Simulation summary

crystal	case	theory	remark	result
Si(110) with a monolayer of H (one on each outermost Si atom)	etch step (*Si)(*SiH)2SiF + HCl(g) → (*SiH)2SiClF + *SiH (HCl breaking the Si-Si back bond), 1.25 nm² cell	HSE06-D3(BJ)//r2SCAN+rVV10 with a ωB97M-V cluster correction	r2SCAN+rVV10 missed its lab check on barriers	reaction barrier measured from the adsorbed initial state 2.34 eV; ΔE_TS vs. isolated reactants 2.11 eV; activation energy of the reverse reaction 2.79 eV
otherwise H-covered Ge(001)-2×1, strained by +1.5% in its plane	reaction Cl* + H* → HCl(g) (recombinative desorption) at the two atoms of one dimer (Ge-Cl and Ge-H), 2.64 nm² cell	HSE06-D3(BJ)//r2SCAN+rVV10	r2SCAN+rVV10 missed its lab check on barriers; no saddle was found	activation energy E_a 2.08 eV
methylated amorphous SiO2 (a model of SiOCH), with 2.8 Si-CH3 and 1.4 OH per nm²	reaction O-H* + GeCl4 → O-GeCl3* + HCl, 1.45 nm² cell	ωB97M-V//r2SCAN+rVV10	r2SCAN+rVV10 missed its lab check on barriers; one patch of a glass that a learned potential made; the slab may have a lower form	energy barrier with respect to the adsorbed state 1.21 eV; saddle-point energy relative to the isolated reactants 0.69 eV
hydroxylated (0001) surface of α-Al2O3 with a bridging OH density of 15.3 nm⁻²	reaction O-H* + HfBr4 → O-HfBr3* + HBr (first ligand exchange), 1.37 nm² cell	HSE06-D3(BJ)//r2SCAN+rVV10	r2SCAN+rVV10 missed its lab check on barriers; a lower path may exist	activation energy with respect to the adsorbed reactant 1.63 eV; energy of the transition state above the separated reactants -1.52 eV; E_b,rev referenced to the adsorbed products 0.97 eV
O-precovered W(110) (θ = 0.5 ML, threefold hollows, 2×1 structure)	reaction aniline → NHPh* + H* (by N-H scission, with the H going to the surface's O), 1.13 nm² cell	optB88-vdW//r2SCAN+rVV10	r2SCAN+rVV10 missed its lab check on barriers	energy barrier with respect to the adsorbed state 0.91 eV; saddle-point energy relative to the isolated reactants -0.40 eV
amorphous Si3N4 with 4.3 F and 4.3 NH per nm²	etch step (*N)SiF3 + H(g) → *N• + SiHF3(g) (H• breaking the last Si-N back bond, from the Si side; once the site has reacted with 2 HF), at a site with one Si that starts bonded to F at 1.57, F at 1.58, F at 1.58 and N at 1.67 Å, whose 1.67 Å bond breaks, 1.16 nm² cell	RPBE//r2SCAN+rVV10	r2SCAN+rVV10 missed its lab check on barriers; its edge-sharing tetrahedra may be unusually reactive; no saddle was found; one patch of a glass that a learned potential made; one site of one small amorphous model; semilocal DFT tends to lower or remove radicals' barriers; the surface is metastable, as it has a lower form	reaction barrier measured from the adsorbed initial state 0.30 eV; overall E_a (max. rise from any state to a later one, incl. desorption) 0.39 eV
a-HfO2 with an OH site density of 6.7 sites/nm²	reaction O-[C5H13O2Si]* + Hf(OtBu)4 → O-Hf(OtBu)3* + [C5H13O2Si]OtBu* (Hf(OtBu)4 = tetrakis(tert-butoxo)hafnium) at a full inhibitor layer of trimethoxy(propyl)silane (bound by Si(nPr)(OMe)3 + H* → SiC5H13O2* + CH4O; 2.5 per nm²), 1.19 nm² cell	HSE06-D3(BJ)//r2SCAN+rVV10	not checked against measurements; a higher saddle may lie on the way; an unconfirmed saddle; crowded by its periodic images; one patch of a glass that a learned potential made	energy barrier with respect to the adsorbed state 3.40 eV
H-covered Si(001)-2×1	reaction GeH4(g) + H* → GeH3* + H2(g) (exchange with a surface group; the molecule's Ge atom gives one of its own H atoms to the leaving group, and takes the surface's) at a surface Ge atom next to Ge, 2.36 nm² cell	rev-vdW-DF2//r2SCAN+rVV10	not checked against measurements; a lower path may exist	activation energy with respect to the adsorbed reactant 1.93 eV; energy of the transition state above the separated reactants 1.75 eV; E_b,rev referenced to the adsorbed products 2.26 eV; effective energy barrier including the desorption step (largest climb from any state to any later state) 1.93 eV
clean TiN(100)	reaction [C2F3O2]* + Ru(tmm)(CO)3 → [C2F3O2]Ru(tmm)(CO)2* + CO (Ru(tmm)(CO)3 = tricarbonyl(trimethylenemethane)ruthenium) at a full inhibitor layer of CF3COOH (bound by CF3COOH → C2O2F3* + ½ H2; 5.6 per nm²), 1.78 nm² cell	rev-vdW-DF2//r2SCAN+rVV10	not checked against measurements; from a constrained structure, not a true saddle; its electronic state is in doubt	energy barrier with respect to the adsorbed state 8.20 eV
bare C54 TiSi2(001) surface	reaction Hf(OtBu)4 → Hf(OtBu)3* + OtBu* (Hf(OtBu)4 = tetrakis(tert-butoxo)hafnium), 1.57 nm² cell	r2SCAN+rVV10	this method missed its lab check on barriers; the saddle may be that of another motion; the slab has a lower form	energy barrier with respect to the adsorbed state 0.82 eV; saddle-point energy relative to the isolated reactants -2.72 eV
bare Ru(0001)	reaction C5H7O2* + H2 → Hacac + H* at a full inhibitor layer of acetylacetone (enol) (bound by Hacac → C5H7O2* + ½ H2; 2.5 per nm²), 1.57 nm² cell	optB88-vdW//r2SCAN+rVV10	r2SCAN+rVV10 missed its lab check on layers' densities and losses; the adsorbed molecule has a nearly broken bond	energy barrier with respect to the adsorbed state 0.35 eV
fluorinated m-ZrO2(-111) with 18.0 F/nm²	ligand transfer F* + Sn(acac)2 → acac* + SnF(acac), which hands acac to a top Zr atom (originally bonded to 5 F and 3 O), 1.33 nm² cell	r2SCAN+rVV10	this method missed its lab check on barriers; a lower path may exist; the saddle covers only part of the step; the starting site has a lower form; the surface is metastable, as it has a lower form	reaction barrier with respect to the adsorbed reactant 0.16 eV; ΔE_TS (relative to the separated reactants) -0.62 eV; reverse barrier height referenced to the adsorbed products 1.22 eV; overall activation barrier including product desorption (maximum energy increase from any state to a subsequent one) 1.16 eV